Crystal	Case	Theory	Remark	E$_a$ from the adsorbed state [eV]	Relative energy of the transition state, with the separated reactants as zero [eV]	Reverse reaction barrier with the products still adsorbed [eV]	Maximum energy climb along the path through desorption, from any state to a later one [eV]
α-cristobalite SiO$_2$(101) with an F coverage of 4.9 nm⁻²	ligand transfer F* + Al(C2H5)3 → C2H5* + AlF(C2H5)2, which hands C2H5 to a top Si atom (originally bonded to 3 O and 1 F), lateral cell area of 1.63 nm²	r2SCAN+rVV10	this method missed its lab check on barriers; a higher saddle may lie on the way	0.73	0.05	1.49	0.73